* gaseous Cr(CO)3, name: tricarbonylchromium: G0W0@ωB97X-D3(BJ)//ωB97X-D3(BJ) (remark: not checked against measurements; a ground state's spin is unsure) BE of occupied level 7 (levels counted from the highest, degeneracies grouped) 14.6 eV, BE of occupied level 8 (levels counted from the highest, degeneracies grouped) 15.3 eV, BE of occupied level 9 (levels counted from the highest, degeneracies grouped) 15.5 eV, BE of occupied level 10 (levels counted from the highest, degeneracies grouped) 15.9 eV, BE of occupied level 11 (levels counted from the highest, degeneracies grouped) 16.1 eV, BE of occupied level 12 (levels counted from the highest, degeneracies grouped) 18.5 eV
* α-cristobalite SiO2(101) with 4.9 single silanols per nm², band of the Si-O stretch of OH bonded to Si (the lower in wavenumber of 2 such; 2 modes per cell) at the reacting site after the step O-SiMe3* + Sn(NMe2)4 → O-Sn(NMe2)3* + SiMe3(NMe2) (earlier: SiMe3(NMe2) binds at O-H and loses NMe2 as HNMe2), 1.6 nm² cell: GGA-PBEsol (remark: not checked against measurements; the product may have lower forms; rough, from few k-points) IR intensity per cell summed over both in-plane directions 280 km/mol
* HfZrO4 [Pc, #7], Al atom occupying a Zr lattice site adjacent to the H interstitial (Al_Zr–H_i), net spin 1 μB at charge -1 and 0 μB at charge -2, in a metastable form at charge -2: r²SCAN (remark: one charge is never the lowest (negative U); one charge would lose its carrier to a band; such energies were too low in their lab check) vertical optical transition energy for electron ionization at q = -2 0.60 eV
* surface reaction RhF6(ads) → RhF5(ads) + F(ads) on Al/Rh-terminated RhAl(110) initially covered with C2H5 at 4.0 per nm², 1.01 nm² cell: RPBE//rev-vdW-DF2 (remark: the layer rearranges into a higher form than its reference, and a lower one may exist; any barrier to entering the layer is left out; the top lies below the separated reactants or products) ETS − E(gas-phase reactant) -4.74 eV
* Se at the coincidence interface of Cu(111) with bcc Ta(110), one solute atom per 0.78 nm², matched at 14:10 surface cells, rotated by 10.2°, Ta strained by 3.1% and -2.7%: GGA-PBEsol (remark: not checked against measurements; an idealized interface, with no sites tried inside the Ta) ΔE_seg for the most stable segregation site, bulk Cu substitutional reference (negative = attractive) -0.75 eV
* CH3CCHC(CH2)O* → CH3CCHCCH2* + O*, Al/Cu-terminated θ-CuAl2(101): harmonic transition-state theory on RPBE//rev-vdW-DF2 log₁₀ of the forward rate constant kf (s⁻¹) at 200 °C 5.8, log₁₀ of the forward rate constant kf (s⁻¹) at 300 °C 7.1, log₁₀ of the forward rate constant kf (s⁻¹) at 400 °C 8.0, log10 of the reverse reaction rate per site in s⁻¹ at unit coverages and 300 °C 0.3
* wurtzite GaN [P63mc], interstitial Ir, charge +2, spin 1/2, about Cs symmetry, nucleus: Ga with 4 N at 1.89 to 2.12 Å and 1 Ir at 2.54 Å, 2.54 Å from the atom with the most spin: HSE (remark: this charge is never the stable one; the isotropic part lacks core polarization) gallium-69 hyperfine parameter along the principal axis of weakest coupling -50.2 MHz, ⁶⁹Ga A-tensor eigenvalue of intermediate magnitude -54.0 MHz, largest-magnitude principal value of the ⁶⁹Ga hyperfine tensor -55.8 MHz
* clean (111) surface of rhodium, band of the in-plane vibration of H bonded to three Rh (the higher in wavenumber of 2 such; one mode per cell) at the reacting site before the step F* + H* → HF (earlier: HF dissociates at a bond to H), 1.0 nm² cell: GGA-PBEsol (remark: not checked against measurements) integrated IR absorption intensity per cell, polarised along the surface normal 0.0 km/mol